Calculations on the reaction Si-N + NH3 → Si-NH2 + H-N of one molecule with one Si-N bond in Si₃N₄ in non-crystalline form (in the product state for one representative 1.74 Å Si–N bond, attacked Si initially coordinated by 4 N, leaving N by 3 Si at 118° and 124° to that bond) with r²SCAN+rVV10 (remark: a learned potential made the glass; other bonds change too; the attacked bond doesn't fully break) yield an attacked-Si Bader charge of 3.09 e, a Bader charge on the leaving N atom of -2.02 e, a Bader charge of the molecule-derived N of -1.66 e and a partial charge (Bader) on the transferred H of 0.46 e.
Calculations on the reaction Si-C + H2O → Si-OH + H-C of one molecule with one Si-C bond in a-SiCN:H (21 at.% H, Si₄₆N₃₂C₂₆H₂₈) (transition-state geometry for breaking one typical 1.9 Å bond joining the target Si (neighbors: 2 N, 2 C) to the leaving C (neighbors: 2 H, 2 Si, angles to this bond 107°, 110° and 112°)) with r²SCAN+rVV10 (remark: the glass is a bond-switching model) yield an attacked-Si Bader charge of 2.98 e, a Bader charge on the leaving C atom of -1.24 e, a Bader charge of the molecule-derived O of -1.45 e and a partial charge (Bader) on the transferred H of 0.62 e.
Calculations on the reaction Si-O + H2O → Si-OH + H-O of one molecule with one Si-O bond in organosilicate glass (SiCOH) with 25% of its bridges as Si-CH₂-Si (Si₃₂C₁₆O₄₈H₃₂ model) (before reaction, with the molecule sitting by one 1.63 Å bond taken as typical, where the attacked silicon bonds to 2 O and 2 C and the departing oxygen bridges 2 Si at 145°) with r²SCAN+rVV10 (remark: the glass is a bond-switching model) yield an attacked-Si Bader charge of 3.04 e, a Bader charge on the leaving O atom of -1.64 e, a Bader charge of the molecule-derived O of -1.25 e and a partial charge (Bader) on the transferred H of 0.61 e.
Calculations on the reaction Si-O + H2 → Si-H + H-O of one molecule with one Si-O bond in organosilicate glass (SiCOH) in porous form (methyl:Si = 2:3, cell formula Si₂₇C₁₈O₄₅H₅₄) (product of attack on Si bonded to 3 O and 1 C at one representative 1.63 Å bond, displacing O bonded to 2 Si at 133° to that bond) with r²SCAN+rVV10 (remark: the glass is a bond-switching model) yield an attacked-Si Bader charge of 3.02 e, a Bader charge on the leaving O atom of -1.48 e, a net atomic charge of the molecule's attacking H from Bader analysis of -0.67 e and a partial charge (Bader) on the transferred H of 0.66 e.
Calculations on the reaction Si-O + H2O → Si-OH + H-O of one molecule with one Si-O bond in MgSiO₃ in non-crystalline form (at one 1.62 Å bond picked as typical, with the attacked Si bonded to 4 O, and the leaving O to 1 Si and 2 Mg at angles of 98° and 130° to the bond, before the molecule comes) with r²SCAN+rVV10 (remark: a learned potential made the glass) yield an attacked-Si Bader charge of 3.22 e and a Bader charge on the leaving O atom of -1.63 e.
With r²SCAN+rVV10, we obtain for the reaction Si-N + NH3 → Si-NH2 + H-N of one molecule with one Si-N bond in Si₄₄N₆₂H₂₆ model of a-SiN:H with 20% hydrogen content (at the saddle point of the reaction at a single typical 1.75 Å bond, target Si 4-fold coordinated by N, leaving N 3-fold by Si at 116° and 125° to the bond) (remark: the glass is a bond-switching model; the attacked bond doesn't fully break) an attacked-Si Bader charge of 3.11 e, a Bader charge on the leaving N atom of -2.16 e, a Bader charge of the molecule-derived N of -1.45 e and a partial charge (Bader) on the transferred H of 0.49 e.
With r²SCAN+rVV10, we obtain for the reaction Si-O + NH3 → Si-NH2 + H-O of one molecule with one Si-O bond in 7 at.% F-doped silica glass (SiOF) modeled as Si₃₆F₈O₆₈ (at one 1.63 Å bond picked for a low transition state and for a low product, with the attacked Si bonded to 4 O, and the leaving O to 2 Si at an angle of 123° to the bond, at the transition state) (remark: the glass is a bond-switching model) an attacked-Si Bader charge of 3.22 e, a Bader charge on the leaving O atom of -1.56 e, a Bader charge of the molecule-derived N of -1.53 e and a partial charge (Bader) on the transferred H of 0.58 e.
Calculations on the reaction Si-O + H2O → Si-OH + H-O of one molecule with one Si-O bond in bond-switch-generated a-SiO₂ of normal density (reacted configuration for one typical 1.6 Å bond, starting first shell of attacked Si: 4 O, of departing O: 2 Si, starting angle at O 156°) with r²SCAN+rVV10 (remark: the glass is a bond-switching model) yield an attacked-Si Bader charge of 3.26 e, a Bader charge on the leaving O atom of -1.44 e, a Bader charge of the molecule-derived O of -1.45 e and a partial charge (Bader) on the transferred H of 0.65 e.
Calculations on the reaction Si-O + H2O → Si-OH + H-O of one molecule with one Si-O bond in amorphous Si4O5N2 (at one 1.65 Å bond picked for a low transition state, with the attacked Si bonded to 2 O and 2 N, and the leaving O to 2 Si at an angle of 91° to the bond, in the product) with r²SCAN+rVV10 (remark: a learned potential made the glass) yield an attacked-Si Bader charge of 3.16 e, a Bader charge on the leaving O atom of -1.46 e, a Bader charge of the molecule-derived O of -1.46 e and a partial charge (Bader) on the transferred H of 0.66 e.
With r²SCAN+rVV10, we obtain for the reaction Si-N + HBr → Si-Br + H-N of one molecule with one Si-N bond in a-SiCN:H (39 at.% H, Si₃₆N₂₂C₂₈H₅₄) (at one 1.76 Å bond picked as typical, with the attacked Si bonded to 1 H, 1 N and 2 C, and the leaving N to 3 Si at angles of 106° and 117° to the bond, with the molecule beside it, before it reacts) (remark: the glass is a bond-switching model) an attacked-Si Bader charge of 2.84 e, a Bader charge on the leaving N atom of -2.27 e, a Bader charge of the molecule-derived Br of -0.22 e and a partial charge (Bader) on the transferred H of 0.19 e.
With r²SCAN+rVV10, we obtain for the reaction Si-N + H2O → Si-OH + H-N of one molecule with one Si-N bond in amorphous SiOCN (hydrogen content 11 at.%, cell composition Si₄₀O₄₀N₁₈C₁₀H₁₄) (at one 1.75 Å bond picked for a low product, with the attacked Si bonded to 2 O and 2 N, and the leaving N to 3 Si at angles of 125° and 126° to the bond, with the molecule beside it, before it reacts) (remark: the glass is a bond-switching model) an attacked-Si Bader charge of 3.18 e, a Bader charge on the leaving N atom of -2.29 e, a Bader charge of the molecule-derived O of -1.27 e and a partial charge (Bader) on the transferred H of 0.63 e.
With r²SCAN+rVV10, we obtain for the reaction Si-Si + NH3 → Si-NH2 + H-Si of one molecule with one Si-Si bond in Si₄₀C₄₄H₆₀ model of a-SiC:H at 42 at% H (at one 2.47 Å bond picked for a low transition state, with the attacked Si bonded to 3 C and 1 Si, and the leaving Si to 3 C and 1 Si at angles of 101°, 110° and 119° to the bond, in the product) (remark: the glass is a bond-switching model) an attacked-Si Bader charge of 2.83 e, a Bader charge on the leaving Si atom of 2.70 e, a Bader charge of the molecule-derived N of -1.61 e and a partial charge (Bader) on the transferred H of -0.69 e.
Calculations on the reaction Si-O + NH3 → Si-NH2 + H-O of one molecule with one Si-O bond in Al₂SiO₅ in non-crystalline form (at one 1.66 Å bond picked as typical, with the attacked Si bonded to 4 O, and the leaving O to 1 Si and 2 Al at angles of 106° and 116° to the bond, in the product) with r²SCAN+rVV10 (remark: a learned potential made the glass; other bonds change too; the attacked bond doesn't fully break) yield an attacked-Si Bader charge of 3.22 e, a Bader charge on the leaving O atom of -1.52 e, a Bader charge of the molecule-derived N of -1.68 e and a partial charge (Bader) on the transferred H of 0.67 e.
With r²SCAN+rVV10, we obtain for the reaction Si-CH3 + H2O → Si-OH + CH4 of one molecule with one Si-CH3 bond in Si₂₂C₂₂O₃₃H₆₆ model of organosilicate glass (SiCOH) with a methyl-to-silicon ratio of 1 (reactant complex at a single typical site: bond length 1.84 Å, Si under attack with 3 O and 1 C neighbors, departing C with 3 H and 1 Si neighbors at 109°, 112° and 112° to the bond) (remark: the glass is a bond-switching model) an attacked-Si Bader charge of 3.15 e, a Bader charge on the leaving C atom of -0.79 e, a Bader charge of the molecule-derived O of -1.28 e and a partial charge (Bader) on the transferred H of 0.63 e.
Calculations on the reaction Si-O + H2O → Si-OH + H-O of one molecule with one Si-O bond in borosilicate glass (BSG) with 4 B atoms per 15 Si atoms (Si₃₀B₈O₇₂ cell) (single site picked for low TS energy, d(Si–O) = 1.62 Å, attacked Si coordination 4 O, leaving O coordination 2 Si, ∠Si–O–Si = 149°, results for the product) with r²SCAN+rVV10 (remark: the glass is a bond-switching model) yield an attacked-Si Bader charge of 3.26 e, a Bader charge on the leaving O atom of -1.47 e, a Bader charge of the molecule-derived O of -1.47 e and a partial charge (Bader) on the transferred H of 0.65 e.
Calculations on the reaction Si-O + NH3 → Si-NH2 + H-O of one molecule with one Si-O bond in amorphous Si2N2O (at one 1.63 Å bond picked for a low transition state, with the attacked Si bonded to 3 O and 1 N, and the leaving O to 2 Si at an angle of 122° to the bond, at the transition state) with r²SCAN+rVV10 (remark: a learned potential made the glass; the attacked bond doesn't fully break) yield an attacked-Si Bader charge of 3.18 e, a Bader charge on the leaving O atom of -1.55 e, a Bader charge of the molecule-derived N of -1.58 e and a partial charge (Bader) on the transferred H of 0.63 e.
With r²SCAN+rVV10, we obtain for the reaction Si-CH3 + HCl → Si-Cl + CH4 of one molecule with one Si-CH3 bond in carbon-doped oxide (SiCOH) with one CH3 for every three Si (amorphous Si₃₀C₁₀O₅₅H₃₀ model) (product state for one representative 1.83 Å Si–C bond, attacked Si initially coordinated by 3 O and 1 C, leaving C by 3 H and 1 Si at 109°, 111° and 112° to that bond) (remark: the glass is a bond-switching model) an attacked-Si Bader charge of 3.20 e and a Bader charge of the molecule-derived Cl of -0.76 e.
Calculations on the reaction Si-OH + H2O → Si-OH + H2O of one molecule with one Si-OH bond in amorphous SiO2 with one OH group to six Si (modelled as Si36O75H6) (at one 1.61 Å bond picked for a low transition state, with the attacked Si bonded to 4 O, and the leaving O to 1 H and 1 Si at an angle of 120° to the bond, at the transition state) with r²SCAN+rVV10 (remark: the glass is a bond-switching model) yield an attacked-Si Bader charge of 3.27 e, a Bader charge on the leaving O atom of -1.37 e, a Bader charge of the molecule-derived O of -1.42 e and a partial charge (Bader) on the transferred H of 0.66 e.
With r²SCAN+rVV10, we obtain for the reaction Si-N + H2 → Si-H + H-N of one molecule with one Si-N bond in amorphous SiBCN (hydrogen content 8 at.%, cell composition Si₂₈B₂₄N₅₄C₈H₁₀) (at one 1.86 Å bond picked for a low transition state, with the attacked Si bonded to 3 N and 1 C, and the leaving N to 3 Si at angles of 107° and 119° to the bond, before the molecule comes) (remark: the glass is a bond-switching model) an attacked-Si Bader charge of 2.89 e and a Bader charge on the leaving N atom of -2.25 e.
With r²SCAN+rVV10, we obtain for the reaction Si-O + H2O → Si-OH + H-O of one molecule with one Si-O bond in amorphous SiO_x (x = 1.75) in a supercell of composition Si₄₀O₇₀ (at the top of the reaction barrier for one typical 1.63 Å bond, first shell of attacked Si: 4 O, of departing O: 2 Si, starting angle at O 139°) (remark: the glass is a bond-switching model; the highest of 2 saddles; a higher saddle may lie on the way) an attacked-Si Bader charge of 3.23 e, a Bader charge on the leaving O atom of -1.50 e, a Bader charge of the molecule-derived O of -1.45 e and a partial charge (Bader) on the transferred H of 0.68 e.
Calculations on the reaction Si-O + HF → Si-F + H-O of one molecule with one Si-O bond in amorphous silicon oxycarbide with 9% C and no H (modelled as Si42C10O64) (at one 1.6 Å bond picked as typical, with the attacked Si bonded to 3 O and 1 C, and the leaving O to 2 Si at an angle of 131° to the bond, before the molecule comes) with r²SCAN+rVV10 (remark: the glass is a bond-switching model) yield an attacked-Si Bader charge of 3.14 e and a Bader charge on the leaving O atom of -1.63 e.
With r²SCAN+rVV10, we obtain for the reaction Si-O + H2O → Si-OH + H-O of one molecule with one Si-O bond in La₂Si₂O₇ in non-crystalline form (at one 1.64 Å bond picked as typical, with the attacked Si bonded to 4 O, and the leaving O to 1 Si and 2 La at angles of 95° and 118° to the bond, at the transition state) (remark: a learned potential made the glass; other bonds change too; the highest of 3 saddles; a higher saddle may lie on the way) an attacked-Si Bader charge of 3.19 e, a Bader charge on the leaving O atom of -1.36 e, a Bader charge of the molecule-derived O of -1.41 e and a partial charge (Bader) on the transferred H of 0.63 e.
Calculations on the reaction Si-O + HF → Si-F + H-O of one molecule with one Si-O bond in amorphous SiO_x (x = 1.5) in a supercell of composition Si₄₄O₆₆ (at one 1.66 Å bond picked for a low transition state, with the attacked Si bonded to 3 O and 1 Si, and the leaving O to 2 Si at an angle of 121° to the bond, at the transition state) with r²SCAN+rVV10 (remark: the glass is a bond-switching model; the highest of 2 saddles) yield an attacked-Si Bader charge of 2.35 e, a Bader charge on the leaving O atom of -1.57 e, a Bader charge of the molecule-derived F of -0.80 e and a partial charge (Bader) on the transferred H of 0.69 e.